First-principles data

clean TiN(100), ordered monolayer of the carboxylic acid C19H38O2 (R-COOH → RCOO* + ½ H2, R = octadecyl); r2SCAN+rVV10 on rev-vdW-DF2 geometries (remark: this kind of calculation missed its lab check); most stable coverage by energy per molecule (among 3.2, 3.74 and 4.48) 4.48 molecules/nm²
RhSi (rhodium monosilicide) in Pnma, No. 62, vanadium diffusion by exchange with a vacancy, substitutional on the Rh site, paired with a Rh vacancy, b < a < c setting, chemical potentials limited by the elemental phases or spontaneous vacancy formation, competing compounds neglected; r2SCAN meta-GGA (remark: this method missed its lab check; an upper bound; diffusion in real samples may be far faster); E_a for diffusion, equilibrium c_v, Rh-rich 5.72 eV; E_a for diffusion, equilibrium c_v, Si-rich 4.03 eV
previously adsorbate-free (110) face of rutile-structure GeO2 loaded with 0.9 HBr per square nanometer, surface unit cell of 1.07 nm²; HSE06//r2SCAN+rVV10 (remark: sensitive to the slab's thickness); VBM of the upper half of the slab vs. vacuum -8.52 eV; conduction band minimum of the slab's upper half relative to vacuum -5.45 eV
clean Ir(111), F atom (in F5W; bonded to W; F-W 1.89 Å) of the adsorbed product of the step WF6 → WF5* + F*, surface concentration Γ = 0.98 nm⁻²; PBEsol ΔSCF on r2SCAN+rVV10 geometries (remark: not checked against measurements; the product may have lower forms; a charge-transfer final state, so the main line may lie higher); F 1s BE shift (after adding the work function of the surface without adsorbates, reference: F attached to W in WF6 vapor) -4.40 eV
amorphous multicomponent oxide with In, Ga and Zn cations in a mole ratio of 1:2:1, O atom (bonded to 1 In, 1 Ga and 2 Zn; 3.95 Å from the defect) at an O vacancy (charge +2; the missing O was bonded to 2 Ga and 2 Zn; nearest metals Ga at 2.1 Å, Zn at 2.2 Å, Zn at 2.5 Å, Ga at 2.6 Å and Ga at 3.4 Å); r2SCAN meta-GGA (remark: such values missed their lab check; a learned potential made the glass); ¹⁷O NMR quadrupolar coupling parameter C_Q 1.69 MHz; electric-field-gradient (EFG) asymmetry η 0.74
MoP (molybdenum monophosphide) in P-6m2, No. 187, Mg diffusion by exchange with a vacancy, on the Mo sublattice, in a pair with one Mo vacancy; RPBE on r2SCAN geometries (remark: not checked against measurements; a structure wasn't relaxed in its final electronic state; a saddle isn't fully relaxed; activation energies built on it missed their lab check); E_m in the (001) plane 3.77 eV; upper bound on the 3D migration barrier 5.16 eV; highest saddle-point energy for solute jumps, relative to the most stable solute–vacancy pair 0.94 eV
GaAs (gallium monoarsenide) in F-43m, No. 216, Si_As at the perfect screw dislocation, Burgers vector 1/2⟨110⟩, line along ⟨110⟩, core structure: glide set, reconstructed with a double period, one defect per 16.0 Å of line; r2SCAN meta-GGA (remark: not checked against measurements); (+1/-1) transition level above the bulk valence band maximum for the defect at the dislocation core 0.20 eV
interstitial B at the coincidence interface of Al3Sc(111) with Si-terminated 3C-SiC(111), one solute atom per 1.16 nm², matched at 4:13 surface cells, rotated by 13.9°, SiC strained by 4.1% and 4.1%; RPBE (remark: not checked against measurements; an idealized interface, with no sites tried inside the SiC); most negative segregation energy from an interstitial site in bulk Al3Sc (negative if segregation is favoured) -0.86 eV